| compound | space group | case | method | remark | result |
|---|---|---|---|---|---|
| In₄IrCoSr₂ | Amm2, orthorhombic | - | r²SCAN+rVV10 | - | volume 23.4 Å3/atom |
| HgZn₂AsI₃ | Pm, monoclinic | under biaxial strain of +2.4% in the (010) plane, other dimensions fixed | PBEsol | - | strain energy 4.420 meV/atom; avg. in-plane stress (+ = tension) 0.825 GPa |
| PbSnCd₂Ge₂P₂As₂ | P1, triclinic | under biaxial strain of -1.6% in the (100) plane | PBEsol | - | theoretical band gap Eg 0.00 eV |
| AgAuSn | R-3m | - | r²SCAN-L | - | DOS near EF (about ±0.2 eV) 0.325 states/eV per atom; structural energy difference relative to the F4̄3m form 21.00 meV/atom |
| ordered Sc₀.₂₅Ga₀.₅Al₀.₂₅N | Cmmm, orthorhombic | under biaxial strain of +3% in the (010) plane | r2SCAN | without LO-TO splitting | top zone-centre optical mode 701 cm-1 |
| TiLu₂MgO₆ | R3̄, rhombohedral | - | PBEsol | - | volume 11.4 Å3/atom |
| WMgS₄ | P2/c, monoclinic | under biaxial strain of -4.5% in the (100) plane | PBE0 | - | theoretical direct gap Eg,dir 1.387 eV |
| SnAu₃NiAg | R3m, rhombohedral | - | HSE06 | - | volume 18.2 Å3/atom |